## (001)-oriented CaAs₂ surface (Pnma), 10.4 Å film
HSE06 hybrid DFT results
remark: doubtful: it includes the strain energy of another functional's geometry
surface energy γ: 0.71 J/m2

## Y₂LuSc₃Pd₆ (Immm)
HSE12s results
DOS near E_F (about ±0.4 eV): 0.523 states/eV per atom
alloy formation enthalpy from the Fm-3m parent compounds YScPd₂ and LuScPd₂: 0.462 meV/atom